{"compound": "orthorhombic Mn2FeCo4Ni5", "space_group": "Pmm2, #25", "system": "+3% biaxial strain in (001), no Poisson relaxation", "method": "GGA-PBEsol", "calculated energy band gap [eV]": 0.0}
{"compound": "Pb3SnSeTe2S", "space_group": "Pmm2", "system": "-1.6% biaxial strain in the (001) plane", "method": "GGA-PBEsol", "ΔE vs. the undeformed cell [meV atom⁻¹]": 4.183, "mean in-plane stress (negative in compression) [GPa]": -1.486}